Simulation summary

When antisite C on the Si sublattice complexed with an Al atom occupying a Si lattice site in 3C-SiC (F-43m) (3C polytype, charge state -1, point group Cs) is calculated with PBEsol at r²SCAN's lattice, the interatomic distance d_C–C from the defect C, averaged over 4 adjacent C atoms is 1.656 Å.